Computed values

Task: estimate the PBE0-D3(BJ)/SMD//B3LYP-D4 result for low-k OSG Si-O scission by HF with H3PO4 (aqueous, cluster model Si(CH3)(OH)2-OSi(OH)3) (microsolvated by 3 additional H2O, c(preassociated etchant) = 1 mol/L, associative path) (remark: this method missed its lab check; in ωB97M-V/SMD it lies below a neighboring minimum, so is no barrier from that side).
Answer: Gibbs energy of the second transition state relative to the separated reactants (Si-O breaks and H transfer, 25 °C) 48.2 kJ/mol

Q: What does r²SCAN give for an O atom (bonded to 3 In and 1 Ga; 3.48 Å from the defect) at interstitial H (charge -1; as a hydroxyl; nearest metals Ga at 2.3 Å, Ga at 2.4 Å, In at 2.6 Å, In at 2.8 Å and Ga at 3.0 Å) in amorphous In-Ga oxide (In:Ga = 2:1) (remark: not checked against measurements; a learned potential made the glass; it may ionize in a larger cell; metals trap two of the electrons, and in HSE06 such forms are almost never as stable as charge +1; includes a lasting rearrangement of the glass; without the cell's charged background, about 0.2 eV higher per unit of positive charge; with the core hole its sign may differ)?
A: The initial-state O 1s binding-energy shift (relative to its element's mean in the defect-free film) is -0.24 eV and the initial-state O 1s binding-energy shift (relative to the same atom without the defect) is 0.08 eV.